{"compound": "Cl at the Σ7 (0001) twist grain boundary in hcp Ru", "system": "most stable site, one solute atom per 1.33 nm²", "method": "DFT-r2SCAN", "distance between the chlorine solute and its closest ruthenium neighbor [angstrom]": 2.39, "net atomic charge of the Cl solute (Bader) [e]": -0.53, "Cl solute Voronoi volume [Å3]": 14.6}